DFT results

compound, case, theory, remark, ΔEB(Zr 3d5/2) relative to the substrate line [eV]
bare monoclinic ZrO2(-111), "surface Zr atom (bonded to 6 O, and to Cl of the adsorbate; 1.4 Å below the adsorbate-free surface's top heavy atom; one of 4 alike) beside intact adsorbed HfCl4, coverage 0.75 per nm²", PBEsol ΔSCF on r2SCAN+rVV10 geometries, "its lab check passed, but had no case like this; partly dissociated, with a bond stretched by over 18%; less sure for a transition metal in a compound", -0.02